Calculated properties

| Formula | System | Theory | Remark | Peak cross-section of the O K-edge absorption (1st of 2 peaks) [Mb] | Peak cross-section of the O K-edge absorption (2nd of 2 peaks) [Mb] |
|---|---|---|---|---|---|
| melt-quenched amorphous InGaZnO4 (quench rate 270 K/ps) | O atom (of a hydroxyl; neighbours Ga at 2.02 Å (which has 5 O), Zn at 2.07 Å (5 O), In at 2.23 Å (5 O); H at 0.974 Å; 0.97 Å from the defect) at interstitial H (charge +1; as a hydroxyl; nearest metals Zn at 2.6 Å, Ga at 2.7 Å, In at 2.7 Å, Zn at 2.7 Å and Zn at 2.8 Å), broadened by 1 eV, energy scale aligned to the experimental peak of ZnO | r2SCAN with half a core hole | not checked against measurements; a learned potential made the glass | 1.52 | 0.50 |